Computed values

Crystal & Theory & Remark & Result \\
\hline
individual O atom on the (0001) surface of Zn & RPBE & the same calculation in r2SCAN+rVV10 missed its lab check on barriers & hopping barrier along the easiest diffusion direction 0.622 eV \\
individual Os atom on the (0001) surface of Ti & PBEsol & the same calculation in r2SCAN+rVV10 missed its lab check on barriers; the program warned about an electronic state & hopping barrier along the easiest diffusion direction 0.326 eV \\
lone molybdenum adatom on a pseudomorphic Ru monolayer film on W(110) & RPBE & not checked against measurements; the clean slab's structure differs between functionals; the added element's arrangement is assumed & hopping barrier along the easiest diffusion direction 0.688 eV; E_exch, barrier for swapping with a top-layer atom 0.703 eV \\
adsorbed W monomer on Ta(110) with a quarter monolayer of W alloyed into the top layer & r2SCAN+rVV10 & not checked against measurements; the added element's arrangement is assumed & hopping barrier along the easiest diffusion direction 1.467 eV \\
In/β-Mo2N(001) (single adatom, clean surface) & RPBE & the same calculation in r2SCAN+rVV10 missed its lab check on barriers & hopping barrier along the easiest diffusion direction 0.399 eV \\
individual Au atom on the (10-10) surface of Ru & r2SCAN+rVV10 & this method missed its lab check on barriers; the slab's magnetism may be an artefact & hopping barrier along the easiest diffusion direction 0.219 eV; hopping diffusion barrier along the second easiest direction 0.662 eV \\
a single Pt adatom on bare ZrN(100) & r2SCAN+rVV10 & this method missed its lab check on barriers; the program warned about an electronic state & hopping barrier along the easiest diffusion direction 0.259 eV \\
a single In adatom on bare NiAl(110) & r2SCAN+rVV10 & this method missed its lab check on barriers & hopping barrier along the easiest diffusion direction 0.047 eV \\
a single Au adatom on Ag(100) & RPBE & the same calculation in r2SCAN+rVV10 missed its lab check on barriers & hopping barrier along the easiest diffusion direction 0.479 eV; E_exch, barrier for swapping with a top-layer atom 0.457 eV \\
single Sn adatom on θ-TaN(0001), with a full layer of NH in the places of the next N & r2SCAN+rVV10 & this method missed its lab check on barriers; the program warned about an electronic state; the slab's magnetism may be an artefact; an idealized termination & hopping barrier along the easiest diffusion direction 0.507 eV \\
one Pt adatom on Cl/Si(100)-(2×1) with Cl–Si–Si–Cl dimers & PBEsol & the same calculation in r2SCAN+rVV10 missed its lab check on barriers; the adatom is metastable, as it's lower once it enters or rearranges the surface; it may sink or react before it hops & hopping barrier along the easiest diffusion direction 0.975 eV; hopping diffusion barrier along the second easiest direction 0.975 eV \\
single P adatom on bare CoSi2(111), ending in a Si-Co-Si trilayer & rev-vdW-DF2 & the same calculation in r2SCAN+rVV10 missed its lab check on barriers & hopping barrier along the easiest diffusion direction 0.311 eV \\